a-La0.8Ti0.2O1.6 by r2SCAN with HSE06's shift (remark: a learned potential made the glass) → calculated Tauc gap 4.62 eV, refractive index at 633 nm 2.099
a-Si0.71P0.29O2.145 by r2SCAN with HSE06's shift (remark: a learned potential made the glass) → calculated Tauc gap 7.48 eV, refractive index at 633 nm 1.493
a-Ta0.52Bi0.3Ti0.18O2.11 by r2SCAN with HSE06's shift (remark: a learned potential made the glass) → calculated Tauc gap 4.14 eV, refractive index at 633 nm 2.219
a-Al0.56Mg0.24Si0.2O1.48 by r2SCAN with HSE06's shift (remark: a learned potential made the glass) → calculated Tauc gap 5.47 eV, refractive index at 633 nm 1.639
amorphous Al70Si30 oxynitride with 25% N by r2SCAN with HSE06's shift (remark: a learned potential made the glass) → calculated Tauc gap 5.06 eV, refractive index at 633 nm 1.753
amorphous Ti85Zr15 oxide by r2SCAN with HSE06's shift (remark: a learned potential made the glass) → calculated Tauc gap 4.09 eV, refractive index at 633 nm 2.407
a-Zn0.53Si0.3W0.17O1.64 by r2SCAN with HSE06's shift (remark: a learned potential made the glass) → calculated Tauc gap 4.27 eV, refractive index at 633 nm 1.776
amorphous Hf90Lu10 oxynitride with 38% N by r2SCAN with HSE06's shift (remark: a learned potential made the glass) → calculated Tauc gap 3.57 eV, refractive index at 633 nm 2.350